Computed values

Compound  Case  Method  Remark  Result
van der Waals heterostructure of monolayer HfSe2 on polar monolayer In2Te3 (α-In2Se3 structure)  2×2 overlayer on a (√3×√3)R30° polar substrate strained to fit, octahedral side up, substrate P↓ (away from HfSe2)  rev-vdW-DF2  not checked against measurements  energy of the valence band top measured from the vacuum level above -5.680 eV; conduction band minimum relative to the top vacuum level -5.201 eV
am-HfO2 with 6.7 F per nm² of surface  ligand transfer F* + Hhfac → hfac* + HF, which hands hfac to a top Hf atom (originally bonded to 5 F and 1 O), surface unit cell of 1.19 nm²  RPBE//r2SCAN+rVV10  not checked against measurements; one patch of a glass that a learned potential made; the surface is metastable, as it has a lower form  energy of the most strongly bound state found relative to the separated reactants -0.44 eV; ΔE_rxn from the most strongly bound state found to the separated products 0.64 eV
surface-fluorinated rutile SnO2(110) with F coverages of 4.7 nm⁻² (terminal) and 4.7 nm⁻² (bridging)  etch step *SnF + *O + HF(g) + H2O(g) → *SnF-F + *O-H + H2O(g), where F is shared with Sn and Sn (HF splitting its H-F bond over SnF and O, with H2O as the proton's relay), surface unit cell of 1.29 nm²  rev-vdW-DF2//r2SCAN+rVV10  not checked against measurements; other bonds change too; sensitive to the slab's thickness  reaction energy from the separated reactants to the separated products, at the best site found 1.18 eV
amorphous Ga-Zn oxide (Ga:Zn = 5:1)  O atom (bonded to 4 Ga; 2.60 Å from the defect) at an O vacancy holding two H (charge 0; as two H on metals; the missing O was bonded to 3 Ga; nearest metals Ga at 1.7 Å, Ga at 1.9 Å, Ga at 2.1 Å, Zn at 2.9 Å and Ga at 3.0 Å)  r2SCAN  not checked against measurements; a learned potential made the glass; with the core hole its sign may differ  O 1s binding energy shift in the initial-state approximation, relative to the O mean in the pristine film 0.38 eV; O 1s binding energy shift without final-state effects, relative to the same atom in the absence of the defect 0.06 eV
water-solvated [SbBr(OH)2(H2O)] complex  seesaw-shaped, spin multiplicity 1  ωB97M-V/SMD//B3LYP-D4 with no outer waters  -  ε_HOMO -9.561 eV; lowest unoccupied molecular orbital (LUMO) energy (state may be diffuse) 0.601 eV; solvation free energy (continuum model) -95.3 kJ/mol; total dipole μ_tot 6.96 D
Ga2O3 (amorphous)  O atom (neighbours Ga at 1.87 Å (which has 4 O), Ga at 1.94 Å (6 O), Ga at 1.94 Å (3 O); 2.71 Å from the defect) at interstitial H (charge -1; as H on metal; nearest metals Ga at 1.5 Å, Ga at 2.6 Å, Ga at 3.4 Å, Ga at 3.4 Å and Ga at 3.5 Å)  LAK on r2SCAN geometries  such values missed their lab check; a learned potential made the glass; usually not the lowest form at this charge  C_Q (e²qQ/h) of ¹⁷O 6.10 MHz; electric field gradient asymmetry parameter 0.35
oxygen vacancy near the interface of (0001)-oriented Al0.25Ga0.75N with Al2O3  1.1 Å into the amorphous Al2O3 from interface 1, the Ga face, (0001), of Al0.25Ga0.75N against Al2O3, total charge 0, reaction: the O vacancy + H2 → 2 H on its cations  RPBE  one path at one site in one model; the start was held apart, and is no minimum; not checked against measurements  ΔE = E_final − E_initial -1.87 eV
reaction Si3H8* → SiH3SiH2* + SiH3* on Si-terminated PtSi(011) (axes b < a < c) precovered with 3.8 CH3 per nm²  1.58 nm² surface supercell  optB88-vdW//rev-vdW-DF2  the same calculation in rev-vdW-DF2 missed its lab check on clean surfaces' barriers  energy barrier for the surface reaction from the adsorbed initial state 0.69 eV; reverse barrier referenced to the products adsorbed separately 2.10 eV; transition-state energy relative to the gas-phase reactant 0.01 eV; difference in gas-referenced transition-state energy between the covered and clean surfaces (covered − clean) -0.08 eV
amorphous In-Ga-Zn-O (In:Ga:Zn = 3:1:1)  In atom (neighbours O at 2.10, 2.14, 2.17, 2.19, 2.35 and 2.43 Å; nearest metal Ga at 2.87 Å; 2.62 Å from the defect) at interstitial H (charge +1; as a hydroxyl; nearest metals Zn at 2.3 Å, In at 2.6 Å, In at 2.6 Å, In at 2.6 Å and In at 3.0 Å)  r2SCAN  not checked against measurements; a learned potential made the glass; the structure isn't a minimum in HSE06; includes a lasting rearrangement of the glass; without the cell's charged background, about 0.2 eV higher per unit of positive charge; with the core hole its sign may differ  In 1s binding energy shift in the initial-state approximation, relative to the In mean in the pristine film 0.70 eV; In 1s binding energy shift without final-state effects, relative to the same atom in the absence of the defect 0.59 eV
near-interfacial V_O defect with one F atom added, a-La2O3 on a-SiO2  depth in a-La2O3 = 0.5 Å, relative to interface 1  HSE06  one site in one model; includes a wider rearrangement of the stack; this method missed its lab check  ε(+1/-1) − E_VBM, a-La2O3 3.43 eV
Si(100)-(2×1) passivated with one F per dimer atom (two per dimer)  etch step (*Si)GeF3 → *SiF + GeF2(g) (GeF2 leaving; once the site has reacted with 2 F2; Ge in place of the reacting Si atom), surface unit cell of 1.18 nm²  transition-state theory on RPBE//r2SCAN+rVV10  r2SCAN+rVV10 missed its lab check on barriers  log10 of the rate constant of the barrier-crossing step at 25 °C, with k in s⁻¹ -0.7; log10 of the rate constant of the barrier-crossing step at 250 °C, with k in s⁻¹ 5.2; log10 of the rate constant of the barrier-crossing step at 600 °C, with k in s⁻¹ 8.4
amorphous In-Zn oxide (In:Zn = 2:1)  O atom (bonded to 2 In and 2 Zn; 3.88 Å from the defect) at an O vacancy holding one H (charge +1; as H on metal; the missing O was bonded to 1 In and 2 Zn; nearest metals Zn at 1.9 Å, In at 1.9 Å, Zn at 2.4 Å, In at 3.4 Å and In at 3.5 Å)  r2SCAN  such values missed their lab check; a learned potential made the glass  C_Q (e²qQ/h) of ¹⁷O -2.25 MHz; electric field gradient asymmetry parameter 0.83